| formula | system | theory | remark | charge state stable throughout the band gap of amorphous In2O3 [e] |
|---|---|---|---|---|
| a-HfO2/a-In2O3 interface with a nearby oxygen vacancy | 4-coordinated site (all In) in amorphous In2O3, 2.4 Å away from interface 1 | HISS | one site in one model; shallow levels aren't counted; a lower structure may be missing | 2 |